First-principles data

Crystal  Symmetry  Method  Average volume per atom [Å3/atom]
YZnWO₅  Pbam, orthorhombic  r2SCAN  12.1
Mg₃Ni₄ScTi₈O₂₄  R3, rhombohedral  r2SCAN  10.2
ZnHfO₃  R3̄, rhombohedral  HSE06+D3  11.3
KTi₅Se₈  C2/m, monoclinic  r2SCAN  21.9